H₃PO₄-facilitated water attack on cluster-modeled SiO₂ (Si(OH)₃-OSi(OSiH₃)₃) with Si-O bond rupture in an aqueous medium, 3 further explicit waters, etchant at 1 mol/L, associative path | ωB97M-V/C-PCM//B3LYP-D4 (remark: this method missed its lab check) | ΔG of the reactant complex vs. separated reactants (25 °C): 10.4 kJ/mol | ΔG‡(TS1) vs. separated reactants (Si–O formation, 25 °C): 63.8 kJ/mol | ΔG of the adduct intermediate with respect to the separate reactants at 25 °C: 52.5 kJ/mol | G(TS2) − ΣG(isolated reactants) for Si–O bond breaking with 2 H transfers at 25 °C: 62.4 kJ/mol | Gibbs energy ΔG of the post-reactive complex relative to the reactants at infinite separation (25 °C): 32.0 kJ/mol